{"formula": "D022 TaGa3", "case": "r2SCAN-relaxed structure", "xc": "LAK + Boltzmann transport with a constant mean free path", "remark": "not checked against measurements", "transverse orbital magnetoresistance Δρ/ρ (averaged over three axes, with field times mean free path at 100 T nm) [%]": 3.4, "transverse orbital magnetoresistance Δρ/ρ (averaged over three axes, with field times mean free path at 1000 T nm) [%]": 90, "longitudinal orbital magnetoresistance Δρ/ρ (averaged over three axes, with field times mean free path at 100 T nm) [%]": 0.91, "longitudinal orbital magnetoresistance Δρ/ρ (averaged over three axes, with field times mean free path at 1000 T nm) [%]": 9.5}
{"formula": "CaIn", "sg": "I4/mmm", "case": "r2SCAN-relaxed structure", "xc": "PBEsol + Boltzmann transport with a constant mean free path", "remark": "not checked against measurements", "transverse orbital magnetoresistance Δρ/ρ (averaged over three axes, with field times mean free path at 100 T nm) [%]": 2.0, "transverse orbital magnetoresistance Δρ/ρ (averaged over three axes, with field times mean free path at 1000 T nm) [%]": 38, "longitudinal orbital magnetoresistance Δρ/ρ (averaged over three axes, with field times mean free path at 100 T nm) [%]": 0.89, "longitudinal orbital magnetoresistance Δρ/ρ (averaged over three axes, with field times mean free path at 1000 T nm) [%]": 14}
{"formula": "YGa2", "sg": "P6/mmm", "case": "r2SCAN-relaxed structure", "xc": "r²SCAN+SOC + Boltzmann transport with a constant mean free path", "remark": "not checked against measurements; the lattice has imaginary phonons at 295 K in one or more functionals", "transverse orbital magnetoresistance Δρ/ρ (averaged over three axes, with field times mean free path at 100 T nm) [%]": 0.67, "transverse orbital magnetoresistance Δρ/ρ (averaged over three axes, with field times mean free path at 1000 T nm) [%]": 24, "longitudinal orbital magnetoresistance Δρ/ρ (averaged over three axes, with field times mean free path at 100 T nm) [%]": 0.26, "longitudinal orbital magnetoresistance Δρ/ρ (averaged over three axes, with field times mean free path at 1000 T nm) [%]": 12}
{"formula": "YZnSn", "sg": "P63/mmc", "case": "r2SCAN-relaxed structure", "xc": "PBEsol + Boltzmann transport with a constant mean free path", "remark": "not checked against measurements", "transverse orbital magnetoresistance Δρ/ρ (averaged over three axes, with field times mean free path at 100 T nm) [%]": 1.4, "transverse orbital magnetoresistance Δρ/ρ (averaged over three axes, with field times mean free path at 1000 T nm) [%]": 42, "longitudinal orbital magnetoresistance Δρ/ρ (averaged over three axes, with field times mean free path at 100 T nm) [%]": 0.28, "longitudinal orbital magnetoresistance Δρ/ρ (averaged over three axes, with field times mean free path at 1000 T nm) [%]": 4.5}
{"formula": "Hf2Pd", "sg": "Fd-3m", "case": "r2SCAN-relaxed structure", "xc": "PBEsol + Boltzmann transport with a constant mean free path", "remark": "not checked against measurements; it has a gap, or nearly one, in some functional, so may be no metal", "transverse orbital magnetoresistance Δρ/ρ (averaged over three axes, with field times mean free path at 100 T nm) [%]": 2.6, "transverse orbital magnetoresistance Δρ/ρ (averaged over three axes, with field times mean free path at 1000 T nm) [%]": 47, "longitudinal orbital magnetoresistance Δρ/ρ (averaged over three axes, with field times mean free path at 100 T nm) [%]": 1.2, "longitudinal orbital magnetoresistance Δρ/ρ (averaged over three axes, with field times mean free path at 1000 T nm) [%]": 13}
{"formula": "ZrNiAl-type LaPtSn", "case": "r2SCAN-relaxed structure", "xc": "PBEsol + Boltzmann transport with a constant mean free path", "remark": "not checked against measurements", "transverse orbital magnetoresistance Δρ/ρ (averaged over three axes, with field times mean free path at 100 T nm) [%]": 1.2, "transverse orbital magnetoresistance Δρ/ρ (averaged over three axes, with field times mean free path at 1000 T nm) [%]": 50, "longitudinal orbital magnetoresistance Δρ/ρ (averaged over three axes, with field times mean free path at 100 T nm) [%]": 0.27, "longitudinal orbital magnetoresistance Δρ/ρ (averaged over three axes, with field times mean free path at 1000 T nm) [%]": 5.3}
{"formula": "Zr5InPb3", "sg": "P63/mcm", "case": "r2SCAN-relaxed structure", "xc": "r²SCAN+SOC + Boltzmann transport with a constant mean free path", "remark": "not checked against measurements", "transverse orbital magnetoresistance Δρ/ρ (averaged over three axes, with field times mean free path at 100 T nm) [%]": 3.8, "transverse orbital magnetoresistance Δρ/ρ (averaged over three axes, with field times mean free path at 1000 T nm) [%]": 66, "longitudinal orbital magnetoresistance Δρ/ρ (averaged over three axes, with field times mean free path at 100 T nm) [%]": 1.5, "longitudinal orbital magnetoresistance Δρ/ρ (averaged over three axes, with field times mean free path at 1000 T nm) [%]": 20}
{"formula": "Y5Si3H", "sg": "P63/mcm", "case": "r2SCAN-relaxed structure", "xc": "r²SCAN + Boltzmann transport with a constant mean free path", "remark": "not checked against measurements; a lower, magnetic state may exist", "transverse orbital magnetoresistance Δρ/ρ (averaged over three axes, with field times mean free path at 100 T nm) [%]": 2.4, "transverse orbital magnetoresistance Δρ/ρ (averaged over three axes, with field times mean free path at 1000 T nm) [%]": 67, "longitudinal orbital magnetoresistance Δρ/ρ (averaged over three axes, with field times mean free path at 100 T nm) [%]": 0.63, "longitudinal orbital magnetoresistance Δρ/ρ (averaged over three axes, with field times mean free path at 1000 T nm) [%]": 15}